Computed values

Compound, Symmetry, Theory, Magnetic moment [μB per atom]
YRbO2, R-3m, r²SCAN, 0.00
Co4S15, Pm, r²SCAN+rVV10, 0.00